DFT results

SCAN gives Ta$_{2}$SiB in P6$_{3}$/mmc, no. 194 (with the lattice vectors of Ta$_{2}$GaB) a density of states within about 0.2 eV of the Fermi level of 0.307 states/eV per atom.